Calculations on LiThF5 [I41/a] with r2SCAN shifted to the HSE06 gap yield a n_∞ of 1.51, a high-frequency relative permittivity of 2.28, a RI at 589 nm of 1.52, an optical birefringence (λ → ∞) of 0.006, a birefringence at a wavelength of 589 nm of 0.006 and an Abbe number V_d of 95.
Calculations on LaMgAuTe3 [P2_1/m, no. 11] with r2SCAN+rVV10 shifted to the HSE06 gap yield a n_∞ of 3.43, a high-frequency relative permittivity of 11.8, a RI at 589 nm of 3.98, an optical birefringence (λ → ∞) of 0.399, a birefringence at a wavelength of 589 nm of 0.291 and a direct absorption edge (α = 1 μm⁻¹) of 0.55 eV.
With r2SCAN+rVV10 shifted to the HSE06 gap, we obtain for Rb2CaBe2Se4 [C2/m] a n_∞ of 2.13, a high-frequency relative permittivity of 4.54, a RI at 589 nm of 2.21, an optical birefringence (λ → ∞) of 0.036, a birefringence at a wavelength of 589 nm of 0.043 and an Abbe number V_d of 19.
Calculations on Tl2CrNpO8 [Cmmm, no. 65] with r2SCAN shifted to the HSE06 gap yield a n_∞ of 2.38, a high-frequency relative permittivity of 5.65, a RI at 589 nm of 2.51, an optical birefringence (λ → ∞) of 0.361, a birefringence at a wavelength of 589 nm of 0.436 and a direct absorption edge (α = 1 μm⁻¹) of 2.77 eV.